[DFT-r2SCAN] substitutional Cl on Al sites at the Σ3 (112)[1-10] STGB in CsCl-structured NiAl, 1.24 solute atoms per nm² (remark: not checked against measurements): E_seg at the most stable site vs. the same site type in bulk NiAl (negative if bound) = -0.75 eV
[DFT-r2SCAN] amorphous 1:1:2 indium-gallium-zinc oxide, Zn atom (bonded to 3 O; 3.47 Å from the defect) at an O vacancy (charge 0; the missing O was bonded to 1 In, 1 Ga and 2 Zn; nearest metals In at 1.5 Å, Zn at 2.2 Å, Zn at 2.3 Å, Ga at 2.7 Å and Zn at 3.5 Å) (remark: not checked against measurements; a learned potential made the glass; with the core hole its sign may differ): Zn 1s binding energy shift without final-state effects, relative to the Zn average in the defect-free film = 0.56 eV, initial-state chemical shift of the Zn 1s XPS binding energy from the same atom's defect-free value = -0.30 eV
[rev-vdW-DF2] CH2N(ads) on TiSi(210) (Si-term., b < c < a): shortest C–Ti bond length between adsorbate and surface = 2.22 angstrom, shortest N–Si bond length between adsorbate and surface = 1.80 angstrom, shortest N–Ti bond length between adsorbate and surface = 2.05 angstrom, longest C–H bond in the adsorbed species = 1.10 angstrom, adsorbate C–N bond length = 1.39 angstrom
[rev-vdW-DF2//r2SCAN+rVV10] bare C54-phase TiSi2(001), tetrakis(dimethylamido)molybdenum adsorbed, 1.57 nm² cell (remark: not checked against measurements; the slab has a lower form): molecular ΔE_ads (negative for binding) = -4.27 eV
[RPBE//rev-vdW-DF2] NbH3 adsorbed on Si-terminated NbSi2(10-12) (remark: the same calculation in rev-vdW-DF2 missed its lab check; the surface itself rearranges): formation energy referenced to solid niobium and H2 gas = -0.29 eV
[DFT-r2SCAN] cuprite (Cu2O), copper vacancy complexed with an interstitial hydrogen atom, charge 0: Bader atomic charge at a single O site (distance to defect centre: 1.2 Å) = -1.22 e, Bader atomic charge at a single O site (distance to defect centre: 1.4 Å) = -1.11 e, mean Bader charge on 3 Cu atoms at 2.6 Å from the defect centre = 0.55 e, mean Bader charge on 3 Cu atoms at 2.8 Å from the defect centre = 0.54 e, mean Bader charge on 6 Cu atoms at 3.1 Å from the defect centre = 0.56 e, Bader atomic charge at a single O site (distance to defect centre: 3.5 Å) = -1.10 e
[harmonic transition-state theory on RPBE//rev-vdW-DF2] reaction Mo(N(CH3)2)4* → Mo(N(CH3)2)3* + N(CH3)2* on Mo(110) precovered with 11.4 O per nm², 1.75 nm² cell (remark: the layer has a lower arrangement that the search missed; the saddle has no imaginary mode on a rigid slab; the layer rearranges into a higher form than its reference, and a lower one may exist; getting through the layer probably has a higher barrier; may be too fast, as any rise to the separated fragments isn't counted): decadic logarithm of the reactive sticking coefficient at 300 °C in the absence of blocking by the layer = -27.8
[r2SCAN+rVV10//rev-vdW-DF2] cyclo[C(CHC)CCHCHCH]* → cyclo[C(CHC)CCCHCH]* + H* on Rh(211) (remark: not checked against measurements; the slab's lower magnetic state isn't used): reaction energy with each species adsorbed separately = 0.11 eV